First-principles data

compound; case; method; remark; result
adsorbate-free Ir(111); "surface Ir atom (bonded to 9 Ir, and to Cl of the adsorbate; 0.1 Å above the adsorbate-free surface's top heavy atom) beside intact adsorbed SiMe2Cl2, at a coverage of 0.98/nm²"; RPBE ΔSCF on r2SCAN+rVV10 geometries; "its lab check passed, but had no case like this; at best metastable, as a reacted form is lower"; "BE(Ir 4f7/2) relative to the Fermi edge with single-line experimental calibration 60.48 eV; XPS chemical shift of Ir 4f7/2 from the substrate component -0.33 eV"
unfunctionalized RuO2(110); ordered monolayer of the thiol C4H10S (R-SH → RS* + H*, R = butyl, H* on a surface anion); optB88-vdW on rev-vdW-DF2 geometries; "this kind of calculation missed its lab check; r2SCAN+rVV10's magnetism here may be an artefact; at one density or more, without spin, though the layer may be magnetic"; grafting density σ with minimum energy per molecule (σ = 2.55, 3.4 or 5.1) 2.55 molecules/nm²
hydroxylated monoclinic ZrO2(-111), with 4.5 bridging OH per nm²; Hf atom (bonded to 4 Br, and to 2 O of the surface) of intact adsorbed HfBr4, coverage 0.75 per nm²; r2SCAN ΔSCF on r2SCAN+rVV10 geometries; "its lab check passed, but had no case like this; its calibration, in a metal, may not carry over; a bond of the surface opens; less sure for a transition metal in a compound"; Hf 4f7/2 core-level binding energy (CLBE, from the surface's pre-adsorption vacuum level, aligned to one measured peak) 21.58 eV
amorphous Ga-Zn-O with Ga:Zn = 1:2; O atom (bonded to 2 Ga and 1 Zn at 1.81 to 1.89 Å), undefected host, quenched structure no. 7; HSE06 on r2SCAN geometries; "such values missed their lab check; a learned potential made the glass"; ¹⁷O NMR quadrupolar coupling parameter C_Q 5.31 MHz